{"formula": "InSbSe3", "sg": "Pnma, #62", "xc": "r2SCAN+rVV10", "cell volume per atom [Å³/atom]": 27}
{"formula": "Mn2PN3", "sg": "Cmc21", "xc": "r²SCAN", "cell volume per atom [Å³/atom]": 11}
{"formula": "Ba4SrFeSb2O12", "sg": "R-3m, #166", "xc": "r2SCAN+U", "cell volume per atom [Å³/atom]": 15}
{"formula": "PbAs2Te4", "sg": "C2/c, #15", "xc": "r2SCAN+rVV10", "cell volume per atom [Å³/atom]": 32}